Simulation summary

polar orthorhombic (Pca21) ZrO2, (101) film, ε_biax = -2%, homogeneous ferroelectric switching with a tetragonal intermediate structure / r2SCAN meta-GGA (remark: not checked against measurements) / spontaneous polarization Ps (half the switched charge along c): 56.4 μC cm⁻²
wurtzite AlN with O on 6.25% of the anion sites and compensating vacancies on 2.08% of the cation sites, (0001) film at +3% biaxial strain, Al47N45O3 cell, uniform polarization reversal through the layered hexagonal structure / r2SCAN meta-GGA / spontaneous polarization Ps (half the switched charge along c): 116.7 μC cm⁻²
polar orthorhombic (Pca21) Hf0.5Zr0.5O2, uniform switching with polar-spacer interchange, (101) film, ε_biax = -2%, one quasirandom Hf16Zr16O64 cell / DFT (PBEsol) (remark: not checked against measurements) / spontaneous polarization Ps (half the switched charge along c): 58.7 μC cm⁻²
w-AlN:Y with Y at 8.33% of cation sites, (0001)-oriented film at +1% epitaxial strain, biaxial, one Al44Y4N48 special quasirandom structure, uniform switching through the hexagonal layered (h-BN-type) phase / DFT (PBEsol) / spontaneous polarization Ps (half the switched charge along c): 120.5 μC cm⁻²
w-BeO:Mg with Mg at 25% of cation sites, stress-free, one Be36Mg12O48 SQS, homogeneous ferroelectric reversal along the path through the layered-hexagonal nonpolar reference / r2SCAN meta-GGA / spontaneous polarization Ps (half the switched charge along c): 105.1 μC cm⁻²